DFT results

Within r2SCAN+rVV10, a surface Ir atom (bonded to 9 Ir, and to C of the adsorbate; 1.2 Å below the adsorbate-free surface's top heavy atom) beside intact adsorbed benzene on p(2×2)-O/Ir(111) (0.25 ML, fcc hollow) (adsorbed at an areal density of 0.98/nm²) (remark: a bond of the surface opens) is found to have a lower end of the Ir–Ir bond-length range of 2.68 Å, a largest bond length d(Ir–Ir) of 2.76 Å and an iridium–carbon bond distance to the adsorbate of 2.14 Å.